DFT results

* Ca2 Mg1 Mo1 N4 (No. 31): r2SCAN shifted to the HSE06 gap refractive index at long wavelengths 2.29, electronic permittivity 5.26, refractive index at 589 nm 2.40, birefringence at long wavelengths 0.034, birefringence at 589 nm 0.048, Abbe number 16
* Nb3V8Au (P3m1): r2SCAN magnetisation 0.066 T, spin polarisation at Fermi level -14 %
* C10H20O2Si (No. 2): r2SCAN+rVV10 mean Bader basin volume (H) 6.2 Å³, mean Bader basin volume (Si) 3.6 Å³, mean Bader basin volume (C) 9.0 Å³, mean Bader basin volume (O) 18.2 Å³
* CmSiS3 (No. 14): r2SCAN mean Bader charge (Cm) 1.93 e, mean Bader charge (Si) 2.02 e, mean Bader charge (S) -1.32 e
* Al1 Ga3 Ti12 (No. 123): r2SCAN net moment 0.00 μB per atom
* Ga2 Ni9 Ti1 (No. 123): r2SCAN absorption of a small sphere in water (400 to 700 nm) 13 μm²/μm³, absorption of a small sphere in water (700 to 1350 nm) 2.4 μm²/μm³
* H1 In1 O4 Se1 (No. 2): r2SCAN electron density of states mass 2.1 m_e, effective density of conduction states at 300 K 7.8e+19 per cm³, distance to the next conduction band 0.23 eV, hole mass 5.7 m_e, hole density of states mass 4.3 m_e, effective density of valence states at 300 K 2.2e+20 per cm³
* Mg5 Ni4 Sc9 (No. 123): r2SCAN mean Bader basin volume (Sc) 14.4 Å³, mean Bader basin volume (Mg) 20.6 Å³, mean Bader basin volume (Ni) 31.9 Å³
* Ag4Te3S8 (R-3m): r2SCAN plasma frequency 1.21 eV, rms Fermi velocity 3.01 ×10⁵ m/s, resistivity times mean free path 117 ×10⁻¹⁶ Ω m², lowest plasma frequency 0.87 eV, highest plasma frequency 1.35 eV, resistivity times mean free path along best axis 101 ×10⁻¹⁶ Ω m²
* Au3 Ca2 Ga5 (No. 72): r2SCAN interband ε2 (0.5 eV) 107, interband ε2 (0.75 eV) 49, interband ε2 (1 eV) 31, interband ε2 (1.25 eV) 22, interband ε2 (1.5 eV) 19, interband ε2 (2 eV) 15
* Ti2CrIr2PdAl2 (P-4m2): r2SCAN field gradient Vzz (Ti) -0.18 ×10²¹ V/m², field gradient's asymmetry (Ti) 0.21, quadrupole coupling size (Ti) 1.06 MHz, highest NQR line (Ti) 0.227 MHz, field gradient Vzz (Cr) 0.80 ×10²¹ V/m², field gradient's asymmetry (Cr) 0.00
* ZrNbSi2 (Pmc21): r2SCAN quadrupole coupling size (Nb) 27.8 MHz, highest NQR line (Nb) 4.56 MHz